* bare amorphous InGaZnO4, surface O atom (bonded to 2 Ga, and to Cl of the adsorbate; 0.3 Å below the adsorbate-free surface's top heavy atom) beside intact adsorbed Cl2, coverage 0.86 per nm²: HSE06 ΔSCF on r²SCAN+rVV10 geometries (remark: its lab check passed, but had no case like this; one small patch, and a learned potential made the glass; partly dissociated, with a bond stretched by over 18%; at best metastable, as a reacted form is lower) core-level O 1s binding energy (from the vacuum level of the adsorbate-free surface, calibrated to one measured line) 537.20 eV, core-level O 1s binding-energy shift (relative to the substrate's own line) 1.15 eV
* amorphous SiO2 with 4.1 OH groups/nm², surface O atom (bonded to Si, and to Si of the adsorbate; 0.4 Å below the adsorbate-free surface's top heavy atom) beside the adsorbed product of the step O-SiH(NMe2)2* + H2O → O-SiH(NMe2)(OH)* + HNMe2 (earlier: SiH(NMe2)3 binds at O-H and loses NMe2 as HNMe2), adsorbate coverage of 0.69 per nm²: r²SCAN ΔSCF on r²SCAN+rVV10 geometries (remark: its lab check passed, but had no case like this; one small patch, and a learned potential made the glass; the surface is metastable, as it has a lower form; the product may have lower forms) core-level O 1s binding energy (from the vacuum level of the adsorbate-free surface, calibrated to one measured line) 537.91 eV, core-level O 1s binding-energy shift (relative to the substrate's own line) -0.29 eV, initial-state part of the O 1s shift (relative to the substrate's own line) -0.35 eV, final-state (screening) part of the O 1s shift (relative to the substrate's own line) 0.06 eV
* metal–insulator–metal stack of o-Hf0.5Zr0.5O2 and two W(001) contacts, enriched in oxygen by 6.0 atoms per nm², O atom (bonded to 1 W at 1.92 Å and 2 Zr at 2.09 Å; 1.7 Å into the orthorhombic Hf0.5Zr0.5O2 from the electrode's outer plane that the polarization points towards) in a stack: LAK ΔSCF on r²SCAN geometries (remark: atoms' shifts narrowly missed their lab check; one small model of the interface; the stack has a lower, rebuilt form; the oxide's binding energies are probably too high) core-level O 1s binding energy (from the Fermi level, calibrated to one measured line) 530.29 eV
* hydroxylated m-HfO2(-111) with terminal and bridging OH coverages of 2.3 and 2.3 nm⁻², O atom (bonded to C, and to Hf of the surface; O-C 1.28 Å, O-surface Hf 2.22 Å) of intact adsorbed Mo(CO)6, adsorbate coverage of 0.76 per nm²: PBEsol ΔSCF on r²SCAN+rVV10 geometries (remark: its lab check passed, but had no case like this; a bond of the surface opens) core-level O 1s binding energy (from the vacuum level of the adsorbate-free surface, calibrated to one measured line) 536.56 eV, core-level O 1s binding-energy shift (relative to the substrate's own line) 1.21 eV